First-principles data

Q: What does DFT (r2SCAN) give for TeSeO4 (P21, No. 4)?
A: The high-frequency dielectric constant ε_∞ (r2SCAN) is 4.82.

Q: What does DFT (r2SCAN) give for CuAlTe2 (I-42d)?
A: The high-frequency dielectric constant ε_∞ (r2SCAN) is 8.57.

Task: estimate the DFT (r2SCAN) result for Cs2Al2OSe3 (P-1, No. 2).
Answer: high-frequency dielectric constant ε_∞ (r2SCAN) 3.31

Q: What does DFT (r2SCAN) give for strontium pyroniobate (Ima2, No. 46)?
A: The high-frequency dielectric constant ε_∞ (r2SCAN) is 4.59.

Task: estimate the DFT (r2SCAN) result for KNb(BO3)2 (R-3, No. 148).
Answer: high-frequency dielectric constant ε_∞ (r2SCAN) 3.41

Q: What does DFT (r2SCAN) give for ordered Zr0.75Ti0.25O2 (P21, No. 4)?
A: The high-frequency dielectric constant ε_∞ (r2SCAN) is 5.35.